Simulation summary

r2SCAN predicts that CrP2 (C2/c) has a density of 4.15 g/cm³, an energy above competing phases of 168 meV/atom, a cohesive energy of 3.68 eV/atom and a states at Fermi level of 0.21 per eV per atom. r2SCAN+rVV10 gives TlBiS2 (R3m, No. 160) a density of 7.35 g/cm³, an energy above competing phases of 14 meV/atom and a cohesive energy of 3.25 eV/atom. r2SCAN+rVV10 predicts that Te3O5F2 (P21) has a density of 5.75 g/cm³ and a cohesive energy of 3.76 eV/atom. r2SCAN predicts that La2Rh3Ga (R-3m) has a density of 9.53 g/cm³, an energy above competing phases of -22 meV/atom, a cohesive energy of 5.37 eV/atom and a states at Fermi level of 0.38 per eV per atom.